Computed values

PBEsol predicts that potassium chloride in F-43m, no. 216 has a calculated bandgap of 4.6 eV. Experimentally, KCl (Fm-3m) has a band gap of 8.7 eV.
HSE06@PBE gives K2BiNbO6 in Fm-3m a calculated bandgap of 1.8 eV.